{"formula": "oxygen-vacancy–sulfur complex near the interface of an amorphous SiO2 film on amorphous InGaZnO4", "case": "a-InGaZnO4 side of interface 1, d = 3.3 Å", "xc": "HSE06 hybrid DFT", "remark": "one site in one model; its depth differs with its charge; this method missed its lab check", "A_iso(33S) of the atom with the highest spin population, q = +3 [MHz]": 24.4}